An ordered monolayer of the amine C6H7N (R-NH2 → RNH2*, R = phenyl) on Al(111) (clean surface) (areal density 4.84 nm⁻², 2-molecule supercell) was studied in rev-vdW-DF2 (remark: this kind of calculation missed its lab check; not every molecule is bonded to the surface), where its ML thickness (top atom of uncoated substrate to top atom of film, leaving out H) equals 6.5 Å.